| compound | symmetry | system | theory | integrated spin density summed over all Mg sites [electrons] | integrated spin density summed over all Nb sites [electrons] | integrated spin density summed over all O sites [electrons] | integrated spin density summed over all Zr sites [electrons] |
|---|---|---|---|---|---|---|---|
| monoclinic ZrO2 | P21/c | Mg on Zr's site next to Nb on Zr's site, charge -2, spin 1/2, about C1 symmetry | HSE | 0.00 | 0.76 | 0.19 | 0.06 |